* Ba2CuGe2Ir (P21): GGA-PBE calculated bandgap 0.00 eV
* BeC2CaO6 (I-42d): HSE calculated bandgap 7.07 eV
* Ag2NaPS4 (I-42m): HSE calculated bandgap 2.73 eV
* I6Rb2Si (P4/mnc): HSE calculated bandgap 1.12 eV
* RbTaF6 (R-3): DD-r2SCANH with spin-orbit coupling calculated bandgap 12.25 eV
* AcLi6Sb3 (R-3m): HSE calculated bandgap 0.66 eV
* FeSbTe (P21/c): HSE calculated bandgap 0.00 eV
* KNbO8Ta2 (Cmcm): r2SCAN+rVV10 calculated bandgap 3.43 eV
* AlCuNa2P2 (Ibam): r²SCAN calculated bandgap 1.60 eV
* Fr2AgTaSe4 (C2): HSE calculated bandgap 2.83 eV
* CrF4Rb2 (Cmce): r2SCAN+U calculated bandgap 1.87 eV
* L12 FeNi3 (Pm-3m): r²SCAN calculated bandgap 0.00 eV
* HgCl2 (Pnma): HSE calculated bandgap 4.13 eV; vs observed: band gap 4.4 eV
* SnTe2Tl2 (P-3m1): HSE calculated bandgap 0.00 eV
* CaF6Po (P-1): HSE calculated bandgap 6.15 eV
* rocksalt AgBr: HSE calculated bandgap 2.04 eV; vs observed: band gap 2.71 eV (single crystal, indirect, cryogenic temperature)
* TlCuS (Pnma): HSE calculated bandgap 0.72 eV
* F2InO4Re (P1): HSE calculated bandgap 4.29 eV
* TiTa4N5 (R-3m): r²SCAN calculated bandgap 0.00 eV
* BeMoO4 (P3121): HSE calculated bandgap 5.64 eV
* B4C2Na2O10 (P1): DD-r2SCANH calculated bandgap 7.92 eV
* SrZn(CO3)2 (R-3): HSE calculated bandgap 6.05 eV
* AgAsSSe (Pc): r²SCAN calculated bandgap 0.32 eV
* BaFeNO (I212121): HSE calculated bandgap 2.87 eV